Simulation summary

[RPBE//rev-vdW-DF2] CH2C(O)CHC(C)O(ads) on Co(0001) (remark: the same calculation in rev-vdW-DF2 missed its lab check): ΔE_f (vs. CH4(g), H2O(g), H2(g)) = 9.09 eV
[DFT-r2SCAN] fluorine incorporated in place of oxygen in an amorphous In-Ga-O network (In-to-Ga ratio of 1 to 5), charge -1, as a fluoride ion, with two electrons trapped near it, with F bonded to Ga at 1.91 Å, Ga at 1.92 Å, Ga at 2.33 Å (remark: a learned potential made the glass): highest defect-mode frequency in the harmonic, fixed-host approximation = 493 cm-1, q_Bader of that F = -0.79 e
[DFT-r2SCAN] non-crystalline In–Ga–Zn oxide with [In]:[Ga]:[Zn] = 2:3:1, Ga atom (bonded to 5 O; 3.07 Å from the defect) at interstitial H (charge -1; as H on metal; nearest metals Ga at 1.5 Å, Ga at 1.9 Å, Ga at 3.1 Å, Ga at 3.6 Å and In at 3.8 Å) (remark: such values missed their lab check; a learned potential made the glass; usually not the lowest form at this charge; includes a lasting rearrangement of the glass): C_Q(⁷¹Ga) = 20.0 MHz, η (EFG) = 0.74
[CCSD(T)//PBE0-D3(BJ)] the gas-phase reaction BCl3(NH3) → BCl3 + NH3: bond dissociation enthalpy at 298 K = 99.2 kJ/mol